With r2SCAN with HSE06 band edges, we obtain for substitutional vanadium on the As site in Ga2Al2As2O9 in Pbam, no. 55 a classical barrier to nonradiative capture (electron capture at charge +1) of 0.79 eV. Calculations on intermetallic Pd3Pt2Ag in P4/mmm, no. 123 with r²SCAN yield a field gradient Vzz (Pt) of -1.79 ×10²¹ V/m² and a field gradient's asymmetry (Pt) of 0.00. With r2SCAN+rVV10, we obtain for RaAuAmSe3 in Cmcm a field gradient's asymmetry (Ra) of 0.59, a field gradient Vzz (Au) of -8.51 ×10²¹ V/m², a field gradient's asymmetry (Au) of 0.62, a quadrupole coupling size (Au) of 113 MHz and a highest NQR line (Au) of 59.8 MHz. With r²SCAN, we obtain for intermetallic HfRuPtGa in I-4m2, no. 119 a field gradient Vzz (Pt) of 14.2 ×10²¹ V/m² and a field gradient's asymmetry (Pt) of 0.00.